Calculated properties

| compound | space group | system | method | remark | result |
|---|---|---|---|---|---|
| UCoGe | Pnma | (010) surface, 6.5 Å film | BEEF-vdW | - | electronic density of states near the Fermi level (within about 0.2 eV) 1.444 states/eV per atom; near-EF spin polarization 51.65 %; max. atomic spin moment ms 1.816 Bohr magnetons |
| Pd₅AuIn₆ (0 0 1) | P2/m, no. 10 | 20.9 Å thick | DFT-HSE06 | - | electronic density of states near the Fermi level (within about 0.2 eV) 0.279 states/eV per atom |
| Y5CuIn4 | P4/mmm | - | DFT-PBEsol | - | electronic density of states near the Fermi level (within about 0.2 eV) 0.719 states/eV per atom; Hill-averaged shear modulus GH 33.04 GPa; VRH Young's modulus 85.02 GPa; single-crystal elastic constant C11 94.29 GPa; single-crystal elastic constant C12 44.98 GPa; single-crystal elastic constant C13 57.77 GPa |
| BaRhB | P4/nmm | (101) surface, 10.8 Å film | r²SCAN+SOC | doubtful | electronic density of states near the Fermi level (within about 0.2 eV) 0.652 states/eV per atom |
| alpha-WB | I41/amd | - | DFT-HSE06 | - | electronic density of states near the Fermi level (within about 0.2 eV) 0.241 states/eV per atom |
| CoPt | - | (001) film, about 7 Å thick, with palladium in place of the outermost platinum | optPBE-vdW | - | electronic density of states near the Fermi level (within about 0.2 eV) 1.073 states/eV per atom; near-EF spin polarization -63.28 %; max. atomic spin moment ms 1.839 Bohr magnetons |
| CoNi4 | I4/m | (110) surface, 3.9 Å film | TM | - | electronic density of states near the Fermi level (within about 0.2 eV) 1.278 states/eV per atom; near-EF spin polarization -73.19 %; max. atomic spin moment ms 1.886 Bohr magnetons |
| La₅CoAu₂ (0 1 0) | Pbam, no. 55 | 12.4 Å thick | DFT-PBEsol | - | electronic density of states near the Fermi level (within about 0.2 eV) 0.997 states/eV per atom |
| LaZrCu (0 0 1) | Cmcm, no. 63 | 12.3 Å thick | DFT-HSE06 | - | electronic density of states near the Fermi level (within about 0.2 eV) 0.862 states/eV per atom |
| Sc3CoAl3Sn2 | P-62m | - | DFT-PBEsol | - | electronic density of states near the Fermi level (within about 0.2 eV) 0.361 states/eV per atom; Hill-averaged shear modulus GH 64.65 GPa; VRH Young's modulus 157.3 GPa; single-crystal elastic constant C11 161.8 GPa; single-crystal elastic constant C12 54.12 GPa; single-crystal elastic constant C13 57.59 GPa |
| Ti2VIr3 | P4/mmm | (101) surface, 11.0 Å film | BEEF-vdW | - | electronic density of states near the Fermi level (within about 0.2 eV) 0.742 states/eV per atom |
| Hf₄Se (1 0 0) | I4̄2d, no. 122 | 8.2 Å thick | optB88-vdW | - | electronic density of states near the Fermi level (within about 0.2 eV) 1.178 states/eV per atom |
| Ca2Al3 | Fdd2 | - | DFT (LDA) | - | electronic density of states near the Fermi level (within about 0.2 eV) 0.515 states/eV per atom |
| Ni₂Ga₂Al | - | (11-20) film, film thickness ~8 Å, plane indexed on the ordered lattice, Sn replacing the outermost Al atoms | DFT-HSE06 | - | electronic density of states near the Fermi level (within about 0.2 eV) 0.313 states/eV per atom |
| MgZr₃Rh₄ | R3̄m, no. 166 | - | vdW-DF-cx | - | electronic density of states near the Fermi level (within about 0.2 eV) 0.849 states/eV per atom |
| Sr₂AgZn | P4/mmm, no. 123 | - | DFT-HSE06 | - | electronic density of states near the Fermi level (within about 0.2 eV) 0.721 states/eV per atom; mean magnitude of the group velocity on the Fermi surface 5.436 10⁵ m/s |
| Zr₅NbC₆ (0 1 0) | C2/m, no. 12 | 14.7 Å thick | DFT-r2SCAN | - | electronic density of states near the Fermi level (within about 0.2 eV) 0.254 states/eV per atom |
| CoPtSe₄ | C2/m, no. 12 | sheet, number of layers: 1 | r²SCAN+rVV10 | - | electronic density of states near the Fermi level (within about 0.2 eV) 0.605 states/eV per atom |
| PdAuIn₂ (101̄0) | P3̄m1, no. 164 | 14.5 Å thick | BLYP | - | electronic density of states near the Fermi level (within about 0.2 eV) 0.411 states/eV per atom |
| MnCo2Al | - | (110) film, about 10 Å thick, with Sn for the outermost Al | DFT (LDA) | - | electronic density of states near the Fermi level (within about 0.2 eV) 0.862 states/eV per atom; near-EF spin polarization 21.51 %; max. atomic spin moment ms 3.209 Bohr magnetons |
| CaY₂Cu (1 1 0) | P4/mmm, no. 123 | 4.9 Å thick | DFT-r2SCAN | - | electronic density of states near the Fermi level (within about 0.2 eV) 0.834 states/eV per atom |
| BaSrAu4 | Immm | (100) surface, 9.5 Å film | DFT-PBEsol | doubtful | electronic density of states near the Fermi level (within about 0.2 eV) 0.319 states/eV per atom |
| ZrCoC (101̄0) | P6̄2m, no. 189 | 15.4 Å thick | DFT-HSE06 | doubtful: the cells may be in different spin or electronic states, so their differences needn't come from the stated change | electronic density of states near the Fermi level (within about 0.2 eV) 0.116 states/eV per atom; near-EF spin polarization 85.20 %; max. atomic spin moment ms 1.838 Bohr magnetons |
| Mg3PtAu2 | P4/mmm | (101) surface, 6.0 Å film | DFT-HSE06 | - | electronic density of states near the Fermi level (within about 0.2 eV) 0.356 states/eV per atom |
| Pt₃Pd₂Cu | P3̄m1, no. 164 | - | SCAN+rVV10 | - | electronic density of states near the Fermi level (within about 0.2 eV) 1.427 states/eV per atom |
| FePt₂Zn | P4/mmm, no. 123 | - | DFT-HSE06 | - | electronic density of states near the Fermi level (within about 0.2 eV) 0.280 states/eV per atom; near-EF spin polarization -32.04 %; max. atomic spin moment ms 3.520 Bohr magnetons |
| InSn (1 1 0) | I4₁/amd, no. 141 | 6.9 Å thick | DFT-PBEsol | - | electronic density of states near the Fermi level (within about 0.2 eV) 0.409 states/eV per atom |
| Y₂RhPd | Fm3̄m, no. 225 | - | mBEEF | - | electronic density of states near the Fermi level (within about 0.2 eV) 0.483 states/eV per atom; mean magnitude of the group velocity on the Fermi surface 7.042 10⁵ m/s |
| BaInTeO₆ (112̄0) | P312, no. 149 | 5.5 Å thick | HISS | - | electronic density of states near the Fermi level (within about 0.2 eV) 0.596 states/eV per atom |
| Zr₂Ni₂Sn (1 0 0) | P4₂/mnm, no. 136 | 3.5 Å thick | vdW-DF | - | electronic density of states near the Fermi level (within about 0.2 eV) 1.232 states/eV per atom |
| MgLaPd₂Al (1 0 0) | P4/nmm, no. 129 | 6.4 Å thick | DFT-r2SCAN | - | electronic density of states near the Fermi level (within about 0.2 eV) 0.638 states/eV per atom |
| CaNiSi₃ (1 0 0) | I4mm, no. 107 | 4.0 Å thick | DFT-r2SCAN | doubtful | electronic density of states near the Fermi level (within about 0.2 eV) 0.536 states/eV per atom |